First-principles data

| crystal | case | functional | remark | ground-state Bader charge of C [e] | Bader charge on C in the core-hole state, including the charge of the hole [e] | change in adsorbate Bader electron population from the ground state to the core-hole state (overestimates electron transfer) |
|---|---|---|---|---|---|---|
| bare (110)-oriented tungsten surface | C atom (in C6H5CoO; bonded to O and Co, and to 3 W of the surface) of the adsorbed product of the step CoCp(CO)2 → Co(C5H5)(CO)* + CO*, at a coverage of 0.88/nm² | r2SCAN on r2SCAN+rVV10 geometries | the product may have lower forms | -0.10 | -0.67 | 1.07 |
| α-cristobalite SiO2(101) surface with 4.9 single silanol groups per nm² | C atom (in C12H34HfN4; bonded to 3 H and N; C-N 1.45 Å) of reacted Hf(NEtMe)4 (turned into C12H34HfN4 (with H2 from the slab, on O)), at a coverage of 0.61/nm² | r2SCAN on r2SCAN+rVV10 geometries | other products may be lower | 0.37 | -0.76 | 0.10 |